DFT results

We ran HSE06 on SrCoAl2 in P21/m and found that its ΔHf is -0.12 eV/atom.

We ran PBEsol on Zn2P2O7 in No. 14 and found that its ΔHf is -2.06 eV/atom. When Zn2P2O7 (C2/c) is measured, the formation enthalpy is -600 kcal/mol (single crystal, 298.15 K).

We ran rMS-RPBEl on LaIrCoSi2 in No. 119 and found that its ΔHf is -0.85 eV/atom.

We ran HSE06 on Cu3Al5 in No. 47 (remark: doubtful: it includes the strain energy of another functional's geometry) and found that its ΔHf is -0.07 eV/atom.

When Li2ZnSiS2Te2 in No. 5 is calculated with LDA (remark: doubtful: it includes the strain energy of another functional's geometry), the ΔHf is -0.77 eV/atom.

We ran PET-OMAD-S+D3(BJ) (machine-learned potential) on Ag2GeSTe2 in No. 36 and found that its ΔHf is -0.01 eV/atom.

We ran OFR2 on Ba2Fe2OSe2H2 in No. 139 (remark: doubtful: it includes the strain energy of another functional's geometry) and found that its ΔHf is -0.99 eV/atom.

When Pb2Sn2MgSe5 in No. 160 is calculated with PBEsol, the ΔHf is -0.62 eV/atom.